Simulation summary

When an O atom (neighbours Ga at 1.89 Å (which has 4 O), In at 2.22 Å (5 O), In at 2.22 Å (6 O), In at 2.27 Å (5 O); 2.71 Å from the defect) at an O vacancy (charge +1; the missing O was bonded to 2 In and 2 Zn; nearest metals Zn at 1.8 Å, In at 2.0 Å, Zn at 2.1 Å, In at 2.4 Å and Ga at 3.4 Å) in a-InGaZnO4 (cooling rate 270 K/ps) is calculated with DFT (r2SCAN) (remark: a learned potential made the glass; it may ionize in a larger cell; this form is never the stable one in HSE06), the local s spin magnetization inside the PAW sphere is 0.007 electrons and the p-orbital spin population in the atom's PAW sphere is 0.035 electrons.